Calculated properties

According to ωB97M-V/SMD//B3LYP-D4, the second transition state in the aqueous oxidation of the Si-H bond of Si(SiH3)(CH3)(OH)-H (a cluster model of silicon with carbon) by H2O2 (3 further explicit waters, etchant at 1 mol/L, multistep oxidation; at this point: H-O forms, Si-H breaks, O-O breaks and H transfer) has a Wiberg bond order between the central Si and the leaving H of 0.66, a charge of the central Si in Knizia's intrinsic atomic orbital scheme of 1.13 e and a net atomic charge of the leaving H from IAO population analysis of -0.23 e. According to ωB97M-V/SMD//B3LYP-D4, Si(SiH3)3-H (solvent: water) (before any attack on the bond shown by the dash) has a Wiberg bond order between the central Si and the leaving H of 0.96, a charge of the central Si in Knizia's intrinsic atomic orbital scheme of 0.00 e, a net atomic charge of the leaving H from IAO population analysis of -0.09 e, a HOMO energy level (E_HOMO) of -9.767 eV and a lowest unoccupied MO energy (orbital may be spatially diffuse) of 1.078 eV. At the ωB97M-V/SMD//B3LYP-D4 level, the third transition state in the aqueous cleavage of the Si-H bond of Si(OH)F2-H by HF2⁻ (3 further explicit waters, etchant at 1 mol/L, associative path; at this point: Si-H breaks and H transfer) shows a Wiberg bond order between the central Si and the leaving H of 0.37, a charge of the central Si in Knizia's intrinsic atomic orbital scheme of 1.90 e and a net atomic charge of the leaving H from IAO population analysis of -0.27 e. According to ωB97M-V/SMD//B3LYP-D4, the first transition state in the aqueous cleavage of the Si-H bond of Si(GeH3)(OH)2-H (a cluster model of SiGe) by F⁻ (3 further explicit waters, etchant at 1 mol/L, associative path; at this point: Si-F forms) has a Wiberg bond order between the central Si and the leaving H of 0.81, a charge of the central Si in Knizia's intrinsic atomic orbital scheme of 1.29 e, a net atomic charge of the leaving H from IAO population analysis of -0.27 e and a Wiberg index of the developing Si···F bond of 0.23. At the ωB97M-V/SMD//B3LYP-D4 level, the second transition state in the aqueous oxidation of the Si-H bond of Si(GeH3)2(OH)-H (a cluster model of SiGe) by HO2⁻ (3 further explicit waters, etchant at 1 mol/L, multistep oxidation; at this point: H-O forms, Si-H breaks, O-O breaks and H transfer) (remark: probably too high, as this functional overestimates saddles with a long O-O bond) shows a Wiberg bond order between the central Si and the leaving H of 0.50, a charge of the central Si in Knizia's intrinsic atomic orbital scheme of 0.96 e and a net atomic charge of the leaving H from IAO population analysis of -0.15 e. At the ωB97M-V/SMD//B3LYP-D4 level, the intermediate in the aqueous cleavage of the Si-H bond of Si(SiH3)2(OH)-H (a cluster model of silicon) by OH⁻ (3 further explicit waters, etchant at 1 mol/L, associative path; at this point: adduct) shows a Wiberg bond order between the central Si and the leaving H of 0.89, a charge of the central Si in Knizia's intrinsic atomic orbital scheme of 0.75 e and a net atomic charge of the leaving H from IAO population analysis of -0.18 e. At the ωB97M-V/SMD//B3LYP-D4 level, the first intermediate in the aqueous oxidation of the Si-H bond of Si(OH)3-H by peracetic acid (3 further explicit waters, etchant at 1 mol/L, multistep oxidation; at this point: adduct) shows a Wiberg bond order between the central Si and the leaving H of 0.82, a charge of the central Si in Knizia's intrinsic atomic orbital scheme of 1.63 e and a net atomic charge of the leaving H from IAO population analysis of -0.25 e. At the ωB97M-V/SMD//B3LYP-D4 level, Si(GeH3)F2-H (solvent: water) (before any attack on the bond shown by the dash) shows a Wiberg bond order between the central Si and the leaving H of 0.88, a charge of the central Si in Knizia's intrinsic atomic orbital scheme of 1.38 e, a net atomic charge of the leaving H from IAO population analysis of -0.18 e, a HOMO energy level (E_HOMO) of -10.286 eV and a lowest unoccupied MO energy (orbital may be spatially diffuse) of 1.073 eV. According to ωB97M-V/SMD//B3LYP-D4, the first transition state in the aqueous cleavage of the Si-H bond of Si(SiH3)(CH3)(OH)-H (a cluster model of silicon with carbon) by HF2⁻ (3 further explicit waters, etchant at 1 mol/L, associative path; at this point: Si-F forms and 2 H transfers) has a Wiberg bond order between the central Si and the leaving H of 0.91, a charge of the central Si in Knizia's intrinsic atomic orbital scheme of 1.05 e, a net atomic charge of the leaving H from IAO population analysis of -0.17 e and a Wiberg index of the developing Si···F bond of 0.15. According to ωB97M-V/SMD//B3LYP-D4, the second transition state in the aqueous cleavage of the Si-H bond of Si(GeH3)2(OH)-H (a cluster model of SiGe) by OH⁻ (3 further explicit waters, etchant at 1 mol/L, associative path; at this point: Si-H breaks) has a Wiberg bond order between the central Si and the leaving H of 0.11, a charge of the central Si in Knizia's intrinsic atomic orbital scheme of 1.15 e and a net atomic charge of the leaving H from IAO population analysis of -0.49 e. At the ωB97M-V/SMD//B3LYP-D4 level, the fourth transition state in the aqueous oxidation of the Si-H bond of SiHF2-H by HO2⁻ (3 further explicit waters, etchant at 1 mol/L, multistep oxidation; at this point: 4 H transfers) shows a Wiberg bond order between the central Si and the leaving H of 0.85, a charge of the central Si in Knizia's intrinsic atomic orbital scheme of 1.46 e and a net atomic charge of the leaving H from IAO population analysis of -0.22 e. At the ωB97M-V/SMD//B3LYP-D4 level, the intermediate in the aqueous cleavage of the Si-H bond of SiH(SiH3)2-H (a cluster model of silicon) by OH⁻ (no further explicit waters, etchant at 1 mol/L, associative path; at this point: adduct) shows a Wiberg bond order between the central Si and the leaving H of 0.90, a charge of the central Si in Knizia's intrinsic atomic orbital scheme of 0.67 e, a net atomic charge of the leaving H from IAO population analysis of -0.18 e and a Wiberg index of the Si–O bond just formed of 0.52. At the ωB97M-V/SMD//B3LYP-D4 level, the second transition state in the aqueous oxidation of the Si-H bond of Si(OSiH3)2(SiH3)-H (a cluster model of silicon's native oxide) by HO2⁻ (3 further explicit waters, etchant at 1 mol/L, multistep oxidation; at this point: H-O forms, Si-H breaks, O-O breaks and H transfer) shows a Wiberg bond order between the central Si and the leaving H of 0.49, a charge of the central Si in Knizia's intrinsic atomic orbital scheme of 1.32 e and a net atomic charge of the leaving H from IAO population analysis of -0.20 e. At the ωB97M-V/SMD//B3LYP-D4 level, the first transition state in the aqueous cleavage of the Si-H bond of Si(SiH3)2(OH)-H (a cluster model of silicon) by HF (3 further explicit waters, etchant at 1 mol/L, associative path; at this point: Si-F forms and 2 H transfers) shows a Wiberg bond order between the central Si and the leaving H of 0.91, a charge of the central Si in Knizia's intrinsic atomic orbital scheme of 0.71 e, a net atomic charge of the leaving H from IAO population analysis of -0.16 e and a Wiberg index of the developing Si···F bond of 0.25. According to ωB97M-V/SMD//B3LYP-D4, the intermediate in the aqueous cleavage of the Si-H bond of SiH(SiH3)2-H (a cluster model of silicon) by HO2⁻ (keeping its O-O bond) (3 further explicit waters, etchant at 1 mol/L, associative path; at this point: adduct) has a Wiberg bond order between the central Si and the leaving H of 0.90, a charge of the central Si in Knizia's intrinsic atomic orbital scheme of 0.36 e, a net atomic charge of the leaving H from IAO population analysis of -0.17 e and a Wiberg index of the Si–O bond just formed of 0.30. According to ωB97M-V/SMD//B3LYP-D4, the third transition state in the aqueous oxidation of the Si-H bond of Si(OH)F2-H by peracetic acid (3 further explicit waters, etchant at 1 mol/L, multistep oxidation; at this point: Si-O forms) has a Wiberg bond order between the central Si and the leaving H of 0.83, a charge of the central Si in Knizia's intrinsic atomic orbital scheme of 1.69 e, a net atomic charge of the leaving H from IAO population analysis of -0.23 e and a Wiberg index of the developing Si···O bond of 0.10. According to ωB97M-V/SMD//B3LYP-D4, the intermediate in the aqueous cleavage of the Si-H bond of Si(SiH3)F2-H (a cluster model of silicon) by HF (3 further explicit waters, etchant at 1 mol/L, associative path; at this point: adduct) has a Wiberg bond order between the central Si and the leaving H of 0.87, a charge of the central Si in Knizia's intrinsic atomic orbital scheme of 1.35 e and a net atomic charge of the leaving H from IAO population analysis of -0.21 e. At the ωB97M-V/SMD//B3LYP-D4 level, the first transition state in the aqueous cleavage of the Si-H bond of Si(OH)3-H by water (3 further explicit waters, in pure water, associative path; at this point: Si-O forms and 2 H transfers) shows a Wiberg bond order between the central Si and the leaving H of 0.81, a charge of the central Si in Knizia's intrinsic atomic orbital scheme of 1.62 e, a net atomic charge of the leaving H from IAO population analysis of -0.26 e and a Wiberg index of the developing Si···O bond of 0.50. At the ωB97M-V/SMD//B3LYP-D4 level, the transition state in the aqueous oxidation of the Si-H bond of SiH(SiH3)2-H (a cluster model of silicon) by H2O2 with HF (3 further explicit waters, etchant at 1 mol/L, its parts already together, one-step oxidation; at this point: Si-O forms, H-O forms, Si-H breaks, O-O breaks and 2 H transfers) (remark: probably too high, as this functional overestimates saddles with a long O-O bond) shows a Wiberg bond order between the central Si and the leaving H of 0.60, a charge of the central Si in Knizia's intrinsic atomic orbital scheme of 0.26 e, a net atomic charge of the leaving H from IAO population analysis of 0.01 e and a Wiberg index of the developing Si···O bond of 0.13. At the ωB97M-V/SMD//B3LYP-D4 level, the second transition state in the aqueous oxidation of the Si-H bond of Si(GeH3)3-H (a cluster model of SiGe) by HO2⁻ (3 further explicit waters, etchant at 1 mol/L, multistep oxidation; at this point: H-O forms, Si-H breaks and O-O breaks) (remark: probably too high, as this functional overestimates saddles with a long O-O bond) shows a Wiberg bond order between the central Si and the leaving H of 0.60, a charge of the central Si in Knizia's intrinsic atomic orbital scheme of 0.53 e and a net atomic charge of the leaving H from IAO population analysis of -0.09 e. According to ωB97M-V/SMD//B3LYP-D4, the second transition state in the aqueous cleavage of the Si-H bond of Si(AsH2)(SiH3)(OH)-H (a cluster model of silicon with arsenic) by HF (3 further explicit waters, etchant at 1 mol/L, associative path; at this point: Si-H breaks and H transfer) has a Wiberg bond order between the central Si and the leaving H of 0.36, a charge of the central Si in Knizia's intrinsic atomic orbital scheme of 1.10 e and a net atomic charge of the leaving H from IAO population analysis of -0.28 e. At the ωB97M-V/SMD//B3LYP-D4 level, the first intermediate in the aqueous cleavage of the Si-H bond of Si(GeH3)3-H (a cluster model of SiGe) by OH⁻ (3 further explicit waters, etchant at 1 mol/L, associative path; at this point: adduct) shows a Wiberg bond order between the central Si and the leaving H of 0.89, a charge of the central Si in Knizia's intrinsic atomic orbital scheme of 0.54 e, a net atomic charge of the leaving H from IAO population analysis of -0.16 e and a Wiberg index of the Si–O bond just formed of 0.45. At the ωB97M-V/SMD//B3LYP-D4 level, the second transition state in the aqueous cleavage of the Si-H bond of Si(SiH3)F2-H (a cluster model of silicon) by OH⁻ (3 further explicit waters, etchant at 1 mol/L, associative path; at this point: Si-H breaks and 3 H transfers) shows a Wiberg bond order between the central Si and the leaving H of 0.19, a charge of the central Si in Knizia's intrinsic atomic orbital scheme of 1.55 e and a net atomic charge of the leaving H from IAO population analysis of -0.30 e. According to ωB97M-V/SMD//B3LYP-D4, the first transition state in the aqueous cleavage of the Si-H bond of Si(OSiH3)3-H (a cluster model of silicon's native oxide) by NH2O⁻ (3 further explicit waters, etchant at 1 mol/L, associative path; at this point: Si-O forms) has a Wiberg bond order between the central Si and the leaving H of 0.85, a charge of the central Si in Knizia's intrinsic atomic orbital scheme of 1.66 e, a net atomic charge of the leaving H from IAO population analysis of -0.20 e and a Wiberg index of the developing Si···O bond of 0.09.